Simulation summary

Calculations on LaAsP4 (space group P-1) with r2SCAN meta-GGA yield an E$_{f}$ of -0.67 eV per atom.